Cu substituting for Ge (site 1 of 2) in IrPd3Ge2Si2 (Pm) (1 in 8) was studied in r2SCAN meta-GGA, where its substitution energy equals 0.86 eV.

Within DFT (PBEsol), an Au substitutional on vanadium (Au_V) in VIr3 (Pm-3m) (site fraction 1/8) is found to have a substitution energy of 3.29 eV.

Within r2SCAN+rVV10, a Cr substitutional on Ni (Cr_Ni) in Ba3NiO4 (R-3c) (site fraction 1/4) is found to have a substitution energy of -1.30 eV.

Within r2SCAN meta-GGA, a Sn substitutional on Al (Sn_Al) in Al6Ge5 (R-3c) (site fraction 1/24) is found to have a substitution energy of 1.08 eV.

Cd substituting for Sb (8-fold site) in SrMnSb2 (P4/nmm) (1 in 16) was studied in PET-OMat-S (machine-learned potential) (remark: not the ground state), where its substitution energy equals 0.53 eV.

Within r2SCAN+rVV10, a Lu substitutional on Sr (Lu_Sr) in LiSrP (P-6m2) (site fraction 1/8) is found to have a substitution energy of 0.73 eV.

A S substitutional on Te (S_Te) (site 3 of 3) in HfZr2Se3Te3 (P3m1) (site fraction 1/12) was studied in rVV10, where its substitution energy equals -1.30 eV.

Within HSE06 hybrid DFT, a Br substitutional on Cl (Br_Cl) (6-fold site) in ordered Cs0.5Li0.5Cl (P4/nmm) (site fraction 1/16) (remark: doubtful: it includes the strain energy of another functional's geometry) is found to have a substitution energy of 0.34 eV.

A Pt substitutional on Mg (Pt_Mg) in bridgmanite (MgSiO3) (Pnma) (site fraction 1/8) was studied in r2SCAN meta-GGA, where its substitution energy equals 9.28 eV.

A Pb substitutional on In (Pb_In) in Pd3Cu3In2 (Pmmm) (site fraction 1/8) was studied in PET-OMAD-S (machine-learned potential), where its substitution energy equals 1.06 eV.

Within r2SCAN meta-GGA, an In substitutional on Si (In_Si) in SrPt3Si2 (P6/mmm) (site fraction 1/12) is found to have a substitution energy of 0.25 eV.

A Sn substitutional on Tl (Sn_Tl) in AuTlS2 (P4/mbm) (site fraction 1/8) was studied in PET-OMat-S (machine-learned potential), where its substitution energy equals 0.51 eV.